First-principles data

Task: estimate the GGA-PBEsol result for hexagonal Ga₂CuInO₄ (11-20) (#187) (thickness t = 4.5 Å).
Answer: mean nearest-neighbour (NN) spacing 1.892 angstrom, vertical distance between the film's topmost and bottommost nuclei 3.179 angstrom and shortest interatomic distance d_min 1.807 angstrom

Q: What does r2SCAN+D3(BJ)-ATM+SOC give for a neutral Au vacancy in Ir2AuZn4 (Cmmm) (28-atom cell)?
A: The DOS near E_F (about ±0.4 eV) is 0.323 states/eV per atom.

Q: What does r²SCAN give for a neutral vacancy on the zirconium sublattice (V_Zr) in cubic TaZrK₂O₆ (#225) (40-atom supercell, referenced to the pure elements)?
A: The energy of formation is 19.4 eV.

Q: What does TASK give for substitutional lead on the strontium site (Pb_Sr) (10-fold site) in hexagonal Sr₄OCl₆ (#186) (1-in-16 replacement)?
A: The calculated max. energy gap near E_F is 5.328 eV and the calculated ε(lowest unoccupied) − ε(highest occupied) is 5.328 eV.